Simulation summary

crystal & symmetry & method & result \\
\hline
SmCd3 & Pm-3m & r2SCAN meta-GGA & D_calc 8.23 g/cc; decomposition energy ΔEd (compound minus competing phases) 73 meV/atom; total density of states (TDOS) at EF 0.90 per eV per atom \\
Ti2Cl5 & Cm & r2SCAN+U+rVV10 & D_calc 2.76 g/cc \\
KCO & I4/mmm & r2SCAN meta-GGA & D_calc 2.30 g/cc; decomposition energy ΔEd (compound minus competing phases) 357 meV/atom; cohesive energy per atom 4.70 eV/atom \\
CsTlF3 & Fm-3m & DFT (PBE) & D_calc 5.64 g/cc; decomposition energy ΔEd (compound minus competing phases) -31 meV/atom; cohesive energy per atom 3.48 eV/atom \\